transition-state theory on HSE06-D3(BJ)//r²SCAN+rVV10 with a CCSD(T) cluster correction run on α-cristobalite SiO2(101) with 4.9 single silanols per nm², reaction O-H* + GeCl4 → O-GeCl3* + HCl (first ligand exchange), 1.63 nm² cell (remark: r2SCAN+rVV10 missed its lab check on barriers; a higher saddle may lie on the way) finished: log10 of the gas-surface reaction rate per available site (s⁻¹) at a reactant partial pressure of 1 Torr and 100 °C = -5.9, log10 of the gas-surface reaction rate per available site (s⁻¹) at a reactant partial pressure of 1 Torr and 200 °C = -4.5, log10 of the gas-surface reaction rate per available site (s⁻¹) at a reactant partial pressure of 1 Torr and 300 °C = -3.6, log10 of the gas-surface reaction rate per available site (s⁻¹) at a reactant partial pressure of 1 Torr and 400 °C = -2.9, log10 surface reaction rate constant (s⁻¹, from the adsorbed state, 100 °C) = -0.5, log10 surface reaction rate constant (s⁻¹, from the adsorbed state, 200 °C) = 2.0
transition-state theory on HSE06-D3(BJ)//r²SCAN+rVV10 run on F-terminated Si(100)-(2×1), one F per dimer atom, etch step F2(g) → F (on a further Si and a further Si) + F (on a further Si), with the surface's Si-Si parted (the first reaction of F2 near the Ge-Si back bond of (*Si)GeF3; once the site has reacted with 2 F2; Ge in place of the reacting Si atom), in-plane supercell area: 1.18 nm2 (remark: r2SCAN+rVV10 missed its lab check on barriers; another bond may react more easily; the saddle may be that of another motion) finished: base-10 logarithm of the forward rate per unoccupied site in s⁻¹, from the gas at 1 Torr, 25 °C = 1.7, base-10 logarithm of the forward rate per unoccupied site in s⁻¹, from the gas at 1 Torr, 250 °C = 2.4, base-10 logarithm of the forward rate per unoccupied site in s⁻¹, from the gas at 1 Torr, 600 °C = 2.9